Relaxed structures from a DFT study of Si on Hf's site near the interface of orthorhombic Hf0.5Zr0.5O2(100) on amorphous SiO2

They can include metastable forms and reference structures, such as a clean host or a free molecule. Learned potentials proposed many of the starting structures, and made any amorphous part.

A periodic cell (Hf24O174Si38Zr25, charge -1, net moment 1 μB), relaxed in r2SCAN:
261
Lattice="11.3069 0 0 0.0483 11.343 0 0 0 25.8547" pbc="T T T"
O 9.687 8.002 0.015
O 11.178 10.264 0.046
O 6.727 1.08 0.144
O 2.876 6.012 0.135
O 4.928 7.674 0.238
O 9.305 1.874 0.263
O 0.349 6.798 0.304
O 7.256 8.858 0.261
O 4.896 4.15 0.356
O 2.435 10.923 0.362
Zr 2.397 1.837 0.948
Zr 9.108 4.132 0.918
Hf 1.101 4.997 0.958
Hf 3.545 9.313 1.092
Zr 11.29 8.604 1.22
Hf 5.899 2.795 1.318
Zr 4.64 5.851 1.293
Zr 6.819 10.716 1.281
Hf 10.456 0.612 1.435
Hf 8.227 7.41 1.402
O 4.24 1.61 1.748
O 10.911 3.696 1.804
O 6.593 6.219 1.829
O 8.777 10.758 1.757
O 1.864 8.433 1.879
O 7.67 3.328 2.342
O 0.923 1.087 2.445
O 2.008 3.405 2.426
O 5.312 10.076 2.407
O 3.153 5.574 2.607
O 8.907 5.617 2.561
O 9.894 7.948 2.577
O 6.462 1.039 2.74
O 4.152 7.908 2.686
O 11.014 10.246 2.697
O 0.685 6.141 2.916
O 5.271 4.055 2.961
O 7.477 8.674 2.981
O 2.999 10.709 2.983
O 9.775 1.646 3.097
Zr 4.577 0.511 3.601
Zr 0.232 2.877 3.62
Zr 7.08 5.134 3.638
Zr 2.418 7.31 3.643
Zr 9.238 9.721 3.752
Hf 7.948 1.855 3.997
Hf 3.412 4.049 3.959
Hf 10.295 6.307 4.034
Hf 5.653 8.591 3.995
Hf 1.254 10.894 3.976
O 3.405 1.952 4.389
O 10.359 4.27 4.518
O 5.797 6.504 4.474
O 1.266 8.816 4.487
O 8.025 11.143 4.539
O 7.458 3.606 4.916
O 0.497 1.295 5.023
O 5.069 10.37 5.031
O 2.825 5.759 5.095
O 9.586 8.117 5.069
O 1.663 3.559 5.213
O 8.47 5.88 5.212
O 6.035 1.462 5.329
O 3.957 8.069 5.292
O 10.713 10.4 5.263
O 4.673 4.017 5.687
O 0.249 6.554 5.682
O 6.96 8.838 5.681
O 2.478 11.087 5.697
O 9.14 1.991 5.771
Zr 2.254 1.812 6.267
Zr 9.017 4.069 6.336
Zr 4.592 6.321 6.317
Zr 0.085 8.658 6.275
Zr 6.845 10.966 6.333
Si 5.442 2.698 6.397
Hf 10.35 0.638 6.632
Hf 8.137 7.46 6.607
Hf 3.653 9.683 6.616
Hf 1.34 5.119 6.654
O 4.19 1.792 7.104
O 6.436 6.256 7.103
O 1.936 8.579 7.137
O 8.698 10.781 7.145
O 10.931 3.957 7.155
O 0.838 1.123 7.58
O 9.922 7.977 7.648
O 5.396 10.214 7.643
O 3.122 5.654 7.66
O 8.781 5.757 7.818
O 11.066 10.222 7.827
O 1.995 3.38 7.926
O 4.285 7.958 7.873
O 6.615 1.014 8.034
O 7.892 3.452 7.964
O 0.746 6.261 8.333
O 7.531 8.584 8.349
O 3.091 10.871 8.346
O 9.814 1.643 8.466
O 5.229 4.064 8.487
Zr 6.93 5.154 8.884
Zr 2.506 7.421 8.885
Zr 9.247 9.759 8.899
Zr 4.817 0.638 8.973
Zr 0.163 2.885 8.956
Hf 1.252 10.831 9.141
Hf 10.198 6.43 9.181
Hf 3.451 4.033 9.345
Hf 5.722 8.683 9.305
Hf 7.93 1.951 9.359
O 5.727 6.628 9.723
O 1.237 8.776 9.657
O 10.326 4.373 9.828
O 3.554 1.973 9.956
O 8.339 11.256 10.043
O 0.685 1.216 10.092
O 9.606 8.172 10.245
O 2.74 5.828 10.253
O 5.181 10.464 10.254
O 8.431 5.979 10.413
O 10.758 10.392 10.37
O 7.259 3.723 10.524
O 6.196 1.456 10.647
O 1.596 3.545 10.641
O 3.891 8.212 10.564
O 11.333 6.571 11.012
O 7.016 8.948 10.979
O 9.194 2.228 11.139
O 4.616 4.286 11.116
O 2.308 10.847 11.121
Zr 2.205 1.574 11.5
Zr 9.041 4.295 11.51
Zr 4.478 6.401 11.455
Zr 0.149 8.681 11.452
Hf 9.981 0.419 11.659
Zr 6.769 10.969 11.703
Hf 1.239 5.275 11.848
Hf 8.246 7.558 11.844
Hf 5.915 3.068 12.143
O 6.402 6.365 12.192
O 1.833 8.257 12.321
Hf 3.376 9.511 12.309
O 10.876 4.01 12.52
O 0.285 1.492 12.595
O 8.477 11.146 12.648
O 3 5.838 12.845
O 9.899 8.201 12.894
O 3.494 1.037 12.975
O 8.794 5.823 13.025
O 10.981 10.353 12.952
O 5.172 10.408 13.106
O 6.106 1.283 13.165
O 4.634 7.757 13.2
O 1.91 3.295 13.274
O 7.465 3.814 13.292
Si 0.297 2.88 13.397
O 7.307 8.299 13.549
O 4.56 3.454 13.645
Si 6.123 7.25 13.592
Si 4.802 0.527 13.794
O 0.784 5.882 13.775
Si 10.338 9.306 14.021
Si 7.826 5.168 14.177
O 2.717 9.892 14.184
Si 2.26 6.151 14.326
Si 3.164 3.537 14.402
O 6.509 6.048 14.658
O 0.303 8.757 14.842
O 11.063 2.704 14.862
O 9.203 9.618 15.137
O 2.864 4.913 15.192
O 2.526 7.467 15.205
Si 1.881 8.959 15.182
O 4.756 0.686 15.426
O 2.853 2.376 15.5
O 8.711 4.99 15.52
O 0.367 0.302 15.966
Si 11.083 1.783 16.182
Si 4.096 1.845 16.379
O 9.528 7.366 16.476
O 9.526 1.601 16.58
O 5.058 3.159 16.568
Si 9.22 8.958 16.629
Si 9.424 5.778 16.748
O 1.793 9.571 16.709
O 10.824 5.027 17.077
Si 0.55 10.512 17.142
O 0.562 2.639 17.308
O 7.505 3.068 17.346
O 7.792 9.156 17.43
O 10.45 9.706 17.4
Si 6.045 3.573 17.777
O 3.666 1.407 17.89
Si 8.72 2.163 17.854
Si 11.103 3.809 18.124
O 8.649 5.568 18.139
O 6.104 5.148 18.182
O 0.786 0.025 18.495
O 8.126 0.906 18.661
O 9.755 3.085 18.709
Si 7.087 8.914 18.897
Si 7.349 5.806 19.028
O 5.574 2.728 19.074
O 5.473 9.061 19.185
O 0.684 4.317 19.349
O 7.322 7.381 19.305
Si 4.249 1.845 19.357
O 1.294 6.898 19.68
O 7.802 9.948 19.915
Si 8.459 0.052 19.985
O 0.593 9.38 20.025
Si 0.326 10.955 19.972
O 4.685 0.519 20.145
O 10.077 11.224 20.156
O 3.3 2.666 20.404
Si 1.171 5.437 20.374
O 3.105 8.716 20.423
O 7.484 5.067 20.453
Si 1.563 8.237 20.559
Si 4.712 8.79 20.615
O 2.638 5.106 20.932
O 1.018 0.438 21.128
O 7.952 0.9 21.237
O 5.087 4.373 21.215
Si 3.576 3.914 21.441
O 5.228 7.443 21.355
Si 4.684 0.155 21.729
Si 6.588 4.621 21.719
O 0.18 5.539 21.656
O 5.088 9.933 21.706
O 1.055 7.964 22.077
O 7.219 3.256 22.284
O 3.261 0.392 22.394
Si 7.231 1.658 22.431
Si 1.691 0.65 22.568
O 5.735 1.064 22.552
Si 0.449 6.644 22.823
O 6.507 5.771 22.859
Si 5.477 7.027 22.908
O 3.378 3.679 23.035
O 1.4 2.138 23.139
O 4.089 6.694 23.643
O 10.399 6.803 23.676
O 1.201 10.922 23.668
O 8.095 1.364 23.771
O 1.619 6.231 23.836
O 6.176 8.226 23.765
Si 2.504 2.856 24.135
Si 2.824 6.966 24.659
O 3.303 1.731 24.955
O 2.656 8.493 25.152
Si 7.931 1.902 25.265
Si 10.195 6.462 25.269
Si 5.871 8.695 25.268
Si 1.123 11.092 25.261
O 1.865 3.589 25.486
O 10.694 4.819 25.505
O 7.449 3.413 25.573
O 5.201 10.124 25.636
O 0.575 1.223 25.767
O 8.64 5.918 25.799

A periodic cell (Hf24O174Si38Zr25, charge -1, net moment 1 μB), relaxed in r2SCAN:
261
Lattice="11.3069 0 0 0.0483 11.343 0 0 0 25.8547" pbc="T T T"
O 9.711 8.011 0.011
O 11.192 10.279 0.059
O 6.76 1.083 0.196
O 2.895 6.022 0.168
O 4.95 7.684 0.243
O 9.332 1.884 0.254
O 0.369 6.807 0.311
O 7.282 8.872 0.257
O 4.913 4.155 0.386
O 2.454 10.924 0.359
Zr 9.133 4.125 0.919
Zr 2.412 1.861 0.956
Hf 1.111 5.007 0.973
Hf 3.56 9.306 1.079
Zr 11.31 8.617 1.225
Hf 5.92 2.793 1.332
Zr 4.661 5.862 1.315
Zr 6.836 10.703 1.311
Hf 8.255 7.419 1.393
Hf 10.475 0.635 1.451
O 4.249 1.61 1.752
O 10.951 3.696 1.815
O 6.622 6.233 1.817
O 8.788 10.795 1.784
O 1.883 8.438 1.888
O 7.699 3.313 2.302
O 5.313 10.078 2.415
O 0.954 1.097 2.455
O 2.067 3.412 2.477
O 8.941 5.623 2.559
O 9.911 7.962 2.574
O 3.22 5.568 2.669
O 4.173 7.915 2.687
O 11.024 10.26 2.707
O 6.438 1.05 2.82
O 0.725 6.153 2.909
O 5.327 4.059 2.987
O 7.491 8.714 2.958
O 2.997 10.713 2.979
O 9.812 1.664 3.103
Zr 4.532 0.496 3.586
Zr 0.294 2.884 3.642
Zr 7.105 5.162 3.624
Zr 2.449 7.314 3.65
Zr 9.242 9.738 3.768
Hf 7.973 1.857 4.006
Hf 3.521 4.05 4.04
Hf 10.33 6.327 4.03
Hf 5.683 8.623 4.013
Hf 1.25 10.902 3.994
O 3.509 1.982 4.455
O 10.429 4.3 4.533
O 5.841 6.544 4.477
O 1.283 8.827 4.496
O 8.045 11.159 4.58
O 7.603 3.647 4.808
O 0.555 1.302 5.033
O 2.897 5.759 5.132
O 9.618 8.129 5.059
O 5.129 10.448 5.057
O 8.516 5.897 5.21
O 1.751 3.547 5.257
O 3.985 8.112 5.284
O 10.734 10.414 5.277
O 6.274 1.656 5.654
O 9.239 2.02 5.722
O 0.312 6.57 5.66
O 6.995 8.839 5.671
O 2.531 11.102 5.685
O 4.904 4.078 5.801
Zr 2.355 1.796 6.315
Zr 9.057 4.057 6.277
Zr 4.629 6.345 6.331
Zr 0.102 8.648 6.281
Zr 6.841 11.072 6.381
Hf 10.37 0.651 6.627
Hf 8.122 7.45 6.593
Hf 3.682 9.697 6.63
Hf 1.377 5.122 6.656
Si 5.623 2.894 6.809
O 10.977 3.989 7.144
O 6.461 6.27 7.122
O 1.954 8.606 7.137
O 4.274 1.812 7.164
O 8.697 10.852 7.19
O 7.284 3.392 7.425
O 0.835 1.122 7.592
O 9.906 7.931 7.629
O 3.171 5.634 7.689
O 5.416 10.211 7.68
O 8.801 5.599 7.817
O 11.044 10.213 7.839
O 2.009 3.368 7.941
O 4.29 7.964 7.862
O 6.571 1.016 8.143
O 5.179 3.794 8.347
O 0.766 6.294 8.304
O 7.536 8.566 8.341
O 3.076 10.892 8.339
O 9.723 1.849 8.376
Zr 0.171 2.903 8.942
Zr 6.962 5.085 8.868
Zr 2.513 7.418 8.884
Zr 9.225 9.742 8.902
Zr 4.779 0.603 9.043
Hf 1.232 10.835 9.147
Hf 10.212 6.409 9.168
Hf 5.728 8.644 9.305
Hf 7.907 1.939 9.395
Hf 3.412 4.003 9.376
O 5.693 6.55 9.673
O 1.25 8.785 9.651
O 10.46 4.421 9.853
O 3.521 1.939 9.997
O 8.377 11.295 10.035
O 0.607 1.213 10.104
O 2.701 5.807 10.245
O 9.612 8.152 10.229
O 5.128 10.397 10.307
O 8.395 5.975 10.354
O 10.744 10.371 10.368
O 7.103 3.663 10.508
O 3.884 8.166 10.54
O 1.626 3.516 10.642
O 6.168 1.381 10.723
O 7.051 8.95 10.933
O 0.035 6.602 10.991
O 9.16 2.213 11.127
O 4.6 4.265 11.073
O 2.281 10.846 11.115
Zr 8.987 4.25 11.418
Zr 4.457 6.363 11.437
Zr 0.153 8.679 11.446
Zr 2.162 1.556 11.529
Hf 9.973 0.408 11.652
Hf 1.188 5.257 11.829
Hf 8.26 7.536 11.817
Zr 6.746 10.924 11.754
O 6.387 6.388 12.148
Hf 5.878 3.023 12.172
O 1.84 8.262 12.313
Hf 3.385 9.498 12.283
O 10.834 4.003 12.502
O 0.243 1.491 12.611
O 8.467 11.142 12.649
O 2.966 5.82 12.822
O 9.895 8.197 12.883
O 10.971 10.352 12.944
O 3.485 1.035 12.978
O 8.767 5.822 12.971
O 5.156 10.397 13.137
O 6.094 1.269 13.239
O 4.614 7.754 13.171
O 1.861 3.285 13.282
O 7.425 3.814 13.268
Si 0.242 2.888 13.402
Si 6.114 7.268 13.55
O 7.286 8.333 13.493
O 4.505 3.466 13.632
O 0.751 5.892 13.749
Si 4.775 0.514 13.826
Si 10.328 9.303 14.011
Si 7.816 5.172 14.132
O 2.715 9.899 14.157
Si 2.23 6.154 14.299
Si 3.116 3.54 14.402
O 6.509 6.071 14.616
O 0.298 8.762 14.829
O 11.016 2.707 14.872
O 9.196 9.615 15.13
O 2.815 4.919 15.182
O 2.515 7.47 15.172
Si 1.878 8.965 15.155
O 4.7 0.668 15.456
O 2.819 2.383 15.507
O 8.702 4.997 15.477
O 0.357 0.307 15.968
Si 11.058 1.782 16.189
Si 4.056 1.848 16.391
O 9.526 7.364 16.457
O 9.507 1.583 16.604
O 5.032 3.154 16.567
Si 9.222 8.954 16.622
Si 9.407 5.775 16.716
O 1.799 9.576 16.684
O 10.803 5.022 17.061
Si 0.555 10.508 17.134
O 0.539 2.638 17.315
O 7.484 3.068 17.34
O 7.798 9.151 17.428
O 10.458 9.697 17.392
Si 6.023 3.57 17.772
O 3.626 1.421 17.904
Si 8.698 2.169 17.866
Si 11.084 3.818 18.121
O 8.618 5.566 18.099
O 6.079 5.146 18.178
O 0.81 0.002 18.495
O 8.092 0.927 18.689
O 9.734 3.1 18.711
Si 7.095 8.91 18.897
Si 7.334 5.801 19.011
O 5.555 2.726 19.072
O 5.484 9.068 19.193
O 0.671 4.337 19.338
O 7.316 7.374 19.301
Si 4.231 1.846 19.364
O 1.297 6.912 19.686
O 7.824 9.938 19.912
Si 8.459 0.052 19.99
Si 0.332 10.961 19.974
O 4.671 0.516 20.144
O 0.586 9.386 20.067
O 10.083 11.25 20.124
O 3.294 2.663 20.423
O 7.484 5.056 20.432
Si 1.179 5.445 20.368
O 3.113 8.732 20.422
Si 1.575 8.245 20.572
Si 4.719 8.798 20.622
O 2.652 5.11 20.911
O 1.013 0.455 21.131
O 5.096 4.362 21.224
O 7.959 0.866 21.267
Si 3.579 3.92 21.445
O 5.226 7.448 21.364
Si 4.68 0.16 21.729
Si 6.602 4.614 21.711
O 0.205 5.535 21.664
O 5.099 9.941 21.712
O 1.097 7.953 22.096
O 7.243 3.25 22.273
O 3.257 0.385 22.399
Si 7.232 1.653 22.438
O 5.724 1.085 22.543
Si 1.69 0.659 22.572
O 6.528 5.771 22.845
Si 0.481 6.634 22.834
Si 5.494 7.023 22.912
O 3.374 3.699 23.041
O 1.408 2.146 23.148
O 4.115 6.678 23.663
O 10.428 6.801 23.681
O 1.197 10.934 23.675
O 8.075 1.347 23.787
O 6.194 8.224 23.767
O 1.645 6.213 23.854
Si 2.514 2.866 24.142
Si 2.848 6.954 24.672
O 3.318 1.745 24.96
O 2.676 8.486 25.152
Si 7.944 1.903 25.277
Si 10.22 6.466 25.273
Si 5.893 8.704 25.268
Si 1.137 11.106 25.269
O 1.885 3.601 25.499
O 10.723 4.824 25.513
O 7.464 3.416 25.561
O 5.224 10.132 25.641
O 0.598 1.237 25.78
O 8.667 5.921 25.8

A periodic cell (Hf24O174Si38Zr25, charge -2), relaxed in r2SCAN:
261
Lattice="11.3069 0 0 0.0483 11.343 0 0 0 25.8547" pbc="T T T"
O 9.681 7.994 0.013
O 11.204 10.254 0.013
O 6.735 1.054 0.06
O 9.315 1.863 0.248
O 2.861 6.002 0.195
O 4.915 7.633 0.244
O 4.898 4.149 0.347
O 0.336 6.778 0.311
O 7.248 8.816 0.258
O 2.454 10.927 0.375
Zr 9.085 4.126 0.932
Hf 1.072 4.963 0.938
Zr 2.427 1.844 0.969
Zr 11.306 8.601 1.197
Hf 3.562 9.344 1.153
Zr 6.855 10.713 1.24
Hf 5.913 2.785 1.288
Zr 4.644 5.825 1.335
Hf 10.472 0.604 1.427
Hf 8.231 7.392 1.427
O 4.274 1.592 1.741
O 8.819 10.71 1.696
O 10.897 3.696 1.787
O 6.586 6.207 1.854
O 1.871 8.421 1.895
O 7.661 3.327 2.317
O 0.957 1.092 2.432
O 2.032 3.43 2.387
O 5.363 10.096 2.413
O 6.539 1.018 2.62
O 8.886 5.608 2.58
O 9.934 7.913 2.562
O 3.229 5.575 2.726
O 4.164 7.927 2.692
O 11.061 10.238 2.674
O 0.709 6.105 2.925
O 5.272 4.018 2.959
O 7.508 8.66 2.981
O 3.045 10.693 2.985
O 9.786 1.615 3.065
Zr 4.707 0.552 3.631
Zr 0.229 2.87 3.593
Zr 2.43 7.302 3.646
Zr 7.037 5.102 3.683
Zr 9.295 9.693 3.727
Hf 7.929 1.81 3.998
Hf 10.31 6.269 4.032
Hf 5.678 8.616 3.985
Hf 1.31 10.887 3.964
Hf 3.435 4.036 4.069
O 3.432 1.962 4.36
O 10.312 4.253 4.493
O 5.825 6.577 4.482
O 1.275 8.8 4.491
O 8.139 11.086 4.518
O 7.529 3.573 4.88
O 0.502 1.285 4.995
O 5.049 10.349 5.039
O 6.174 1.26 5.126
O 1.533 3.606 5.111
O 9.602 8.094 5.063
O 2.842 5.766 5.184
O 8.456 5.873 5.242
O 3.936 8.104 5.275
O 10.754 10.372 5.255
O 5.053 4.306 5.646
O 0.261 6.523 5.694
O 6.956 8.839 5.689
O 2.482 11.094 5.697
O 9.163 1.974 5.768
Zr 2.256 1.869 6.226
Zr 9.008 4.042 6.299
Zr 4.612 6.427 6.295
Zr 0.103 8.632 6.259
Zr 6.823 11.038 6.276
Hf 10.374 0.612 6.584
Hf 8.138 7.479 6.587
Hf 3.658 9.726 6.613
Hf 1.385 5.087 6.664
Si 4.422 3.278 6.773
O 4.253 1.626 7.101
O 1.947 8.577 7.138
O 8.706 10.787 7.136
O 10.908 3.963 7.153
O 6.444 6.294 7.154
O 0.816 1.138 7.59
O 9.918 7.986 7.647
O 3.154 5.671 7.728
O 5.409 10.227 7.651
O 8.786 5.763 7.843
O 11.073 10.215 7.818
O 7.768 3.485 7.917
O 4.289 7.993 7.872
O 1.884 3.406 8.045
O 6.645 0.992 8.063
O 5.001 3.834 8.249
O 0.753 6.28 8.337
O 9.764 1.663 8.448
O 7.539 8.58 8.373
O 3.087 10.851 8.379
Zr 4.821 0.663 8.948
Zr 0.073 2.876 8.95
Zr 7.005 5.216 8.86
Zr 2.503 7.452 8.866
Zr 9.237 9.789 8.865
Hf 1.235 10.867 9.116
Hf 10.215 6.471 9.171
Hf 7.897 1.966 9.316
Hf 5.72 8.712 9.276
Hf 3.286 4.07 9.466
O 5.671 6.585 9.693
O 1.22 8.789 9.656
O 10.3 4.405 9.836
O 3.527 1.984 10.01
O 0.672 1.241 10.105
O 8.338 11.274 10.068
O 9.604 8.201 10.25
O 5.19 10.476 10.248
O 2.674 5.883 10.317
O 8.398 6.011 10.388
O 10.748 10.422 10.358
O 7.235 3.754 10.482
O 6.188 1.483 10.645
O 3.897 8.234 10.566
O 1.592 3.583 10.711
O 4.635 4.315 11.038
O 11.289 6.59 11.038
O 6.998 8.951 10.989
O 9.176 2.257 11.135
O 2.275 10.844 11.141
Zr 4.468 6.435 11.446
Zr 0.142 8.717 11.437
Zr 2.182 1.559 11.52
Zr 9.027 4.31 11.488
Hf 9.944 0.435 11.648
Zr 6.761 10.98 11.683
Hf 8.247 7.584 11.835
Hf 1.205 5.326 11.896
Hf 5.904 3.075 12.108
O 6.394 6.389 12.178
O 1.825 8.254 12.321
Hf 3.362 9.519 12.303
O 10.848 4.039 12.548
O 0.245 1.511 12.603
O 8.459 11.16 12.663
O 3.006 5.835 12.868
O 9.898 8.211 12.899
O 10.972 10.368 12.946
O 3.463 1.021 13.005
O 8.778 5.833 13.007
O 5.167 10.412 13.1
O 6.082 1.3 13.15
O 4.629 7.769 13.204
O 1.881 3.302 13.303
O 7.444 3.823 13.272
Si 0.269 2.895 13.406
O 4.526 3.461 13.591
Si 6.12 7.263 13.583
O 7.311 8.304 13.56
Si 4.795 0.526 13.787
O 0.792 5.899 13.829
Si 10.341 9.317 14.017
Si 7.811 5.176 14.155
O 2.721 9.891 14.192
Si 3.154 3.537 14.395
Si 2.284 6.15 14.352
O 6.494 6.05 14.644
O 0.307 8.769 14.842
O 11.051 2.709 14.879
O 9.211 9.627 15.142
O 2.884 4.907 15.211
O 2.542 7.47 15.228
Si 1.886 8.957 15.184
O 4.772 0.686 15.423
O 2.861 2.373 15.498
O 8.699 5 15.5
O 0.376 0.301 15.98
Si 11.081 1.778 16.189
Si 4.107 1.844 16.37
O 9.533 7.366 16.47
O 9.524 1.583 16.584
O 5.06 3.167 16.55
Si 9.225 8.958 16.627
Si 9.417 5.777 16.732
O 1.8 9.563 16.714
O 10.81 5.013 17.065
Si 0.559 10.503 17.148
O 0.552 2.631 17.326
O 7.506 3.079 17.316
O 7.795 9.149 17.431
O 10.456 9.7 17.405
Si 8.705 2.161 17.841
Si 6.048 3.586 17.756
O 3.689 1.401 17.883
Si 11.084 3.807 18.127
O 8.645 5.574 18.127
O 6.106 5.16 18.164
O 0.863 11.339 18.507
O 8.088 0.909 18.64
O 9.734 3.081 18.705
Si 7.083 8.912 18.897
Si 7.348 5.809 19.022
O 5.587 2.743 19.055
O 5.468 9.045 19.187
Si 4.273 1.846 19.347
O 7.326 7.382 19.312
O 0.648 4.327 19.357
O 1.276 6.898 19.694
O 7.793 9.955 19.909
Si 8.446 0.061 19.962
Si 0.319 10.949 19.979
O 4.74 0.532 20.137
O 0.558 9.37 20.068
O 10.068 11.243 20.101
O 3.31 2.658 20.383
O 7.48 5.066 20.442
Si 1.159 5.435 20.386
O 3.089 8.727 20.409
Si 1.552 8.234 20.578
Si 4.695 8.782 20.617
O 2.634 5.091 20.91
O 0.994 0.435 21.138
O 7.955 0.916 21.211
O 5.082 4.376 21.187
Si 3.575 3.905 21.427
O 5.188 7.433 21.366
Si 4.704 0.157 21.72
Si 6.576 4.623 21.709
O 0.192 5.529 21.682
O 5.081 9.93 21.696
O 1.08 7.945 22.1
O 3.27 0.415 22.345
O 7.204 3.256 22.266
Si 7.247 1.66 22.423
Si 1.701 0.654 22.565
O 5.76 1.042 22.56
O 6.489 5.768 22.848
Si 0.463 6.632 22.856
Si 5.447 7.016 22.923
O 3.387 3.666 23.017
O 1.407 2.142 23.123
O 8.148 1.382 23.733
O 4.072 6.668 23.67
O 10.401 6.803 23.681
O 1.247 10.92 23.667
O 6.147 8.218 23.767
O 1.623 6.217 23.876
Si 2.513 2.849 24.131
Si 2.823 6.958 24.716
O 3.315 1.726 24.942
Si 7.954 1.894 25.238
O 2.644 8.487 25.182
Si 10.182 6.454 25.276
Si 5.854 8.66 25.286
Si 1.154 11.094 25.264
O 7.458 3.401 25.543
O 1.867 3.59 25.46
O 10.676 4.807 25.483
O 5.193 10.094 25.649
O 0.6 1.224 25.761
O 8.629 5.909 25.806
